First-principles data

We ran transition-state theory on optB88-vdW//r2SCAN+rVV10 on the reaction O-[C3H9Si]* + Cu(hfac)2 → O-Cu(hfac)* + [C3H9Si]hfac (Cu(hfac)2 = bis(hexafluoroacetylacetonato)copper) at a full inhibitor layer of (dimethylamino)trimethylsilane (bound by SiMe3(NMe2) + H* → SiC3H9* + C2H7N; 0.7 per nm²) on methylated a-SiO2 (SiOCH model) with 2.8 Si-CH3 and 1.4 OH per nm² (1.45 nm² cell, gas at 10 Pa) (remark: not checked against measurements; an unconfirmed saddle; crowded by its periodic images; one patch of a glass that a learned potential made; the slab may have a lower form; with estimated vibrations) and found that its log10 of the net rate per site in s⁻¹ at 150 °C, ignoring competing reactions is -12.5, its log10 of the net rate per site in s⁻¹ at 250 °C, ignoring competing reactions is -10.2 and its log10 of the net rate per site in s⁻¹ at 350 °C, ignoring competing reactions is -8.9.
When the reaction [C4H9S]* + HfCp2Cl2 → Cl* + [C4H9S]Hf(C5H5)2Cl (HfCp2Cl2 = dichlorobis(cyclopentadienyl)hafnium) at a full inhibitor layer of butanethiol (bound by BuSH → C4H9S* + ½ H2; 6.1 per nm²), less one molecule per cell, on clean W(110) surface (1.48 nm² cell, gas at 10 Pa) is calculated with transition-state theory on r2SCAN+rVV10 (remark: not checked against measurements; from a constrained structure, not a true saddle; the final products' energy is unknown; the reference layer relaxed to a lower form; with estimated vibrations), the log10 of the net rate per site in s⁻¹ at 150 °C, ignoring competing reactions is -53.3, the log10 of the net rate per site in s⁻¹ at 250 °C, ignoring competing reactions is -43.5 and the log10 of the net rate per site in s⁻¹ at 350 °C, ignoring competing reactions is -36.8.
We ran transition-state theory on r2SCAN+rVV10 on the reaction O-H* + Hf(MeCp)2Me2 → O-Hf(MeCp)2Me* + CH4 (Hf(MeCp)2Me2 = dimethylbis(methylcyclopentadienyl)hafnium) at a full inhibitor layer of acetylacetone (enol) (bound by Hacac + OH* → C5H7O2* + H2O; 3.3 per nm²) on OH-terminated amorphous HfO2 (6.7 OH nm⁻²) (1.19 nm² cell, gas at 10 Pa) (remark: not checked against measurements; from a constrained structure, not a true saddle; one patch of a glass that a learned potential made; with estimated vibrations) and found that its log10 of the pre-exponential factor for the reaction from the adsorbed state in s⁻¹ at 250 °C is 11.3 and its log k (base 10, k in s⁻¹) for the surface reaction from the adsorbed state at 250 °C is -23.2.
When bis(cyclopentadienyl)dimethylhafnium adsorbed on bare Mo(110) (1.12 nm² cell) is calculated with RPBE//r2SCAN+rVV10 (remark: not checked against measurements; the adsorbed molecule has a nearly broken bond), the molecular ΔE_ads (negative for binding) is 0.73 eV.